DFT results

| Compound | Symmetry | Functional | Bulk modulus K [GPa] |
|---|---|---|---|
| IrAsTe | P213 | PET-OMAD-S (machine-learned potential) | 142 |